Calculated properties

According to DFT (PBEsol), CaZnGa (Imm2) has a formation energy of -0.5 eV per atom. According to DFT (r2SCAN), LiBO2 (R-3c) has a formation energy of -2.4 eV per atom. Experimentally, LiBO2 (P21/c) has a formation enthalpy of -1017.9 kJ/mol.